formula	system	functional	remark	areal density at saturation (limit: no sites left, or further molecules bound more than 1.0 eV less strongly than the first) [molecules per nm²]
clean (111) facet of Rh	inhibitor layer of (dimethylamino)trimethylsilane (bound by SiMe3(NMe2) → SiC5H14N* + ½ H2), in-plane cell area 0.99 nm²	rev-vdW-DF2//r²SCAN+rVV10	r2SCAN+rVV10 missed its lab check on layers' densities and losses; its electronic state is in doubt	2.0